r2SCAN run on intermetallic NbAl₃ (I4/mmm, tetragonal), (0 0 1) surface, D022 structure, 17.1 Å slab, relaxed in the 1×1 cell, cut between atomic planes 2.14 Å apart, with Al outermost on one side and Nb and Al on the other, on the side cut with Nb and Al outermost, for the Al atom 2.32 Å below the outermost atom (remark: may depend on the slab's thickness) finished: outward displacement from the ideal bulk position = 0.03 Å, lateral displacement relative to the bulk-terminated position = 0.00 Å, QTAIM atomic charge = 0.20 e, minimum Al-Al distance = 2.71 Å
HSE06 ΔSCF on r²SCAN geometries run on amorphous phase of In-Ga-Zn-O with 1:1:2 cation stoichiometry, Zn atom (neighbours O at 1.92, 2.12 and 2.13 Å; H at 1.72 Å; nearest metal Zn at 2.97 Å; 1.72 Å from the defect) at an O vacancy holding one H (charge -1; as H on metal; the missing O was bonded to 2 In and 2 Zn; nearest metals In at 1.7 Å, Zn at 1.9 Å, Zn at 2.0 Å, Zn at 2.6 Å and Zn at 3.3 Å) (remark: not checked against measurements; a learned potential made the glass; it may ionize in a larger cell; metals trap two of the electrons, and in HSE06 such forms are almost never as stable as charge +1; includes a lasting rearrangement of the glass; without the cell's charged background, about 0.2 eV higher per unit of positive charge) finished: Zn 2p core-level shift (CLS) from the mean Zn binding energy in the pristine film = -0.16 eV
CCSD(T)//ωB97X-D3(BJ) run on insertion channel of the gas-phase SiH₂ + Ta(CH₃)₃Cl₂ reaction leading to Ta(SiH₂CH₃)(CH₃)₂Cl₂ (remark: the same calculation in ωB97M-V missed its lab check on transition metals' reaction enthalpies) finished: enthalpy change of the reaction at 298 K = -224.1 kJ mol⁻¹
r²SCAN+rVV10 run on a 2-atom Rh cluster on bare TaC(100), lowest flat-lying form finished: shortest Rh-Rh distance in the cluster = 2.66 Å, closest contact with a surface C atom = 1.89 Å, total Bader charge of the cluster = -0.82 e, ms of the cluster (Hirshfeld, net) = 0.0 μB, adhesion energy of the cluster to the support, without cluster relaxation energy (positive = attractive) = 8.16 eV
PBEsol on r²SCAN+rVV10 geometries run on anatase polymorph of TiO₂ with 2 O-site vacancies and substitution of 2 Ti by Sr per 8 formula units, lowest arrangement found, stress-free, space group P-1, the ideal anatase cell's axes a ≤ b (remark: not checked against measurements; the anatase cell is probably only metastable; the anatase cell is partly reconstructed) finished: a-axis Born effective charge averaged over the Ti atoms = 4.86 e, average Born effective charge of Ti along the b axis = 4.44 e, average Born effective charge of Ti along the c axis = 5.01 e, a-axis Born effective charge averaged over the Sr atoms = 2.91 e, average Born effective charge of Sr along the b axis = 2.26 e, average Born effective charge of Sr along the c axis = 2.81 e
rev-vdW-DF2 run on cleavage of adsorbed C₂H₆ into 2 surface-bound CH₃ fragments on the silicon-terminated (011) surface of PtSi (unit cell with b < a < c) (remark: not checked against measurements) finished: ΔrE for separately adsorbed species = -1.61 eV
r2SCAN run on In-Zn-O in the amorphous phase (In:Zn at. ratio 2:1), In atom (bonded to 5 O at 2.07 to 2.20 Å), defect-free, quenched sample 1 (remark: such values missed their lab check, which had only other elements; a learned potential made the glass) finished: ¹¹⁵In NQCC (C_Q) = 142 MHz, electric field gradient asymmetry parameter = 0.82
PBE0-D3(BJ)//ωB97X-D3(BJ) run on the gas-phase dissociative electron attachment e⁻ + PdCl2 → PdCl⁻ + Cl (remark: not checked against measurements) finished: thermodynamic threshold (T = 0 K) = 0.48 eV
r²SCAN + transition-state theory with r²SCAN vibrations run on the Si vacancy on Si/Ta-terminated CuAl2-type Ta2Si(110), ideal cut, lowest-energy termination (remark: this method missed its lab check on pure metals' adatoms; its lowest form is Ta vacancy plus Ta on Si's site; this ideal face wouldn't be stable in equilibrium) finished: log10 of the surface-defect hopping diffusivity in cm²/s at 300 °C, transverse to [001] = -18.6, log10 [δ_sD_s (cm³/s)] across [001], 100 °C, stoichiometric compound = -54.7, log10 [δ_sD_s (cm³/s)] across [001], 300 °C, stoichiometric compound = -38.6, log10 [δ_sD_s (cm³/s)] across [001], 400 °C, stoichiometric compound = -34.1
LAK on r²SCAN geometries run on amorphous phase of In-Ga-Zn-O with 3:1:2 cation stoichiometry, In atom (bonded to 4 O; 3.35 Å from the defect) at interstitial H (charge -1; as H on metal; nearest metals In at 1.7 Å, Ga at 2.9 Å, In at 3.0 Å, In at 3.4 Å and In at 3.4 Å) (remark: such values missed their lab check, which had only other elements; a learned potential made the glass; usually not the lowest form at this charge; the sign means little, as η is near 1) finished: ¹¹⁵In NQCC (C_Q) = -270 MHz
HSE06 run on substitutional Sn on the Ga site plus added F near the a-SiO₂/a-InGaZnO₄ heterointerface (interface model 2), 3.9 Å into the amorphous InGaZnO4 from interface 1 (remark: one site in one model) finished: integrated spin density in charge state 0 = 0.00 μB
PBEsol run on a 5-atom Ag cluster on bare MgO(100), lowest form found, unreacted with the surface (remark: the same calculation in r2SCAN+rVV10 missed its lab check) finished: Eb/n relative to isolated adatoms (positive = attractive) = 1.14 eV, energy required to detach a single atom from the cluster onto the bare surface as an isolated adatom = 1.39 eV, energy per atom relative to the bulk metal = 1.32 eV, energy released per atom on forming the adsorbed cluster from free gas-phase atoms (positive if exothermic) = 1.77 eV, energy to split into supported clusters of 3 and 2 atoms = 1.47 eV
rev-vdW-DF2 run on Si in place of one Ta atom 4.0 Å below the Al-terminated Al3Ta(110) surface, Si relaxes off the site finished: height h of Si above the top atoms of the bare surface = -2.64 Å, Si displacement from the ideal lattice site = 1.33 Å, d_min(Si–Al) = 2.53 Å, d_min(Si–Ta) = 2.96 Å, Si Bader charge = -1.55 e, maximum host-atom displacement = 0.94 Å
r²SCAN+rVV10//rev-vdW-DF2 run on NH adlayer on the Si-terminated (101̄1) surface of hexagonal MoSi₂, 1.07 nm² cell (remark: not checked against measurements; the surface itself rearranges; at best metastable in rev-vdW-DF2) finished: adlayer formation energy per adsorbate at 18.7/nm², with gaseous NH₃ and H₂ as reference states = -0.21 eV
HSE06-D3//r²SCAN+rVV10 run on SiCl₄ on bare C-type (bixbyite) In₂O₃(111), coverage 0.56 per nm², reacted: split into SiCl3 (on O) and Cl (on In), 1 Si-Cl bond opened (remark: not checked against measurements; other products may be lower) finished: reactive adsorption energy relative to the gas-phase molecule (negative = exothermic) = -3.43 eV
r²SCAN-D4/SMD//B3LYP-D4 with 12 explicit outer waters run on aqueous deprotonation with ligand loss [Ni(C₂HO₄)(H₂O)₅]⁺ → [Ni(C₂O₄)(H₂O)₄] + H₂O + H⁺, ligand, in any protonation state: oxalate (remark: the same calculation in ωB97M-V/SMD missed its lab check; the method's mean absolute error on like measurements is 2.6 log units) finished: acid ionization constant (pK_a) at 25 °C = -3.6